Calculated properties

| crystal | symmetry | method | result |
|---|---|---|---|
| InSb2Te4 | R-3m, no. 166 | r²SCAN | bulk elastic modulus 25 GPa |
| GeOSc | P4/nmm, no. 129 | r²SCAN | volume per atom 15.6 Å^3/atom |
| ullmannite-type BiIrSe | - | r²SCAN+rVV10 | volume per atom 21.0 Å^3/atom |
| InSSb | C2/m, no. 12 | HSE | theoretical smallest valence-to-conduction band separation at the same k-point 1.89 eV |